Calculated properties

Within PBE, EuB6 (europium hexaboride) in Pm-3m, no. 221 is found to have a modulus of elasticity in shear of 105 GPa and an E of 257 GPa.

Within PBE, tetragonal Ba2CuTeO6 in I4/m is found to have an enthalpy of formation of -1.74 eV per atom.

Within r2SCAN, Ru3PrB2 in P6/mmm, no. 191 is found to have an enthalpy of formation of -0.43 eV per atom.

Within PBE, Zr2LuTe2 in I4mm, no. 107 is found to have a mass per unit volume of 7.17 g/cc, an energy above the convex hull of competing phases of 130 meV per atom, an E_coh of 5.01 eV per atom and a N(E_F) of 0.31 per eV per atom.

Within r²SCAN+rVV10, Ta3K2Cl9 in C2/m, no. 12 is found to have a mass per unit volume of 4.52 g/cc, an energy above the convex hull of competing phases of -38 meV per atom and an E_coh of 4.57 eV per atom.

ZrScLiO4 in Imma, no. 74 was studied in r2SCAN, where its net magnetic moment μ equals 0.00 Bohr magnetons per atom.

Within r²SCAN+rVV10, NeLaOBr in P4/nmm, no. 129 is found to have an enthalpy of formation of -2.48 eV per atom.

TaMn4S8 in R-3m, no. 166 was studied in PBEsol, where its mass per unit volume equals 4.82 g/cc and its N(E_F) equals 0.40 per eV per atom.